* Ti₂Ni₃Cu₃ (101̄0) surface (space group R32, rhombohedral), 5.9 Å film: HSE06 WF 4.2 eV
* TiV₅ (1 0 0) surface (space group Cmmm, orthorhombic), 6.4 Å film: HSEsol WF 5.1 eV
* MgYPt₂, (110)-oriented film, about 7 Å thick, with Cd for the outermost Mg: rev-vdW-DF2 WF 4.2 eV
* Sc₄Ru₃Si (1 1 0) surface (space group P4/mmm, tetragonal), 6.9 Å film: optB88-vdW WF 4.5 eV
* Ta₅Mo₃ (0 1 0) surface (space group C2/m, monoclinic), 6.4 Å film: HSE06 WF 3.9 eV
* Nb₂Mo₃Se₁₀ (space group Cm, monoclinic), two-dimensional crystal, 2 layers: rev-vdW-DF2 (remark: doubtful) WF 5.4 eV
* RhAg2Zn5 (space group I4/mmm), (100) surface, 5.9 Å film: PBEsol WF 4.4 eV
* Hf₂CuGe₂ (1 0 0) surface (space group C2/m, monoclinic), 8.9 Å film: r²SCAN+SOC WF 4.1 eV